Simulation summary

Q: What does DD-RSH-CAM give for orthorhombic Ga₃AlAs₄ in Amm2, no. 38?
A: The computed direct gap Eg,dir is 1.655 eV.
As measured, Ga0.75Al0.25As (alloy, F-43m) has a band gap of 1.81 eV (film, 300 K, direct, reflectivity).

Task: estimate the LC-ωPBE result for trigonal Zn₈S₃SeTe₄ in P3m1, no. 156.
Answer: computed direct gap Eg,dir 5.960 eV

Task: estimate the r2SCAN+D3(BJ) result for trigonal MgGeTeO₆ in P312, no. 149.
Answer: computed direct gap Eg,dir 3.632 eV

Task: estimate the r2SCAN result for CdBe2S2Se in Imm2 (+1.6% uniaxial strain along [100]).
Answer: computed direct gap Eg,dir 2.326 eV

Q: What does r2SCANh+SOC give for HfZrGe2O8 in Cm?
A: The computed direct gap Eg,dir is 5.564 eV.

Task: estimate the HSE12s result for zincite (zinc monoxide).
Answer: computed direct gap Eg,dir 2.957 eV
In the lab, ZnO (P63mc) shows a band gap of 3.3 eV (hexagonal).

Q: What does PBEsol+U give for tetragonal Cu₂ZnHfS₄ in I-42m, no. 121?
A: The computed direct gap Eg,dir is 1.576 eV.

Q: What does HSE06 give for rhombohedral Mg₄ZnSe₅ in R3m, no. 160 (external pressure of 3 GPa)?
A: The computed direct gap Eg,dir is 3.208 eV.